tetragonal LiAlSi (lithium aluminum silicide) [No. 129]; PBEsol; crystallographic density Dx 1.97 g cm⁻³; DOS at EF 0.19 per eV per atom
MgSnP2Se6 [P-1]; r²SCAN; crystallographic density Dx 4.56 g cm⁻³; energy of cohesion 3.13 eV per atom
trigonal AlGeSbTe [No. 156], temperature: 300, bands: hse06, carriers: holes, doping: 19; perturbation theory (r²SCAN); optical dielectric constant (AMSET input) 9.0
rhombohedral In2Nb4O11 (indium niobium oxide) [No. 167]; r²SCAN; crystallographic density Dx 6.00 g cm⁻³; energy relative to competing phases 54 meV/atom; energy of cohesion 6.15 eV per atom
tetragonal NaLi5Sb2 (sodium lithium antimonide) [No. 123]; r²SCAN; magnetic moment 0.00 Bohr magnetons per atom
orthorhombic Ge2BiP3 [No. 62]; r²SCANh; theoretical Eg (direct) 2.00 eV; crystallographic density Dx 5.01 g cm⁻³
TbSb [Fm-3m]; r²SCAN; crystallographic density Dx 7.77 g cm⁻³; energy relative to competing phases -303 meV/atom; DOS at EF 0.11 per eV per atom
Tl5BiO4 [C2/m]; optB86b-vdW; magnetic moment 0.00 Bohr magnetons per atom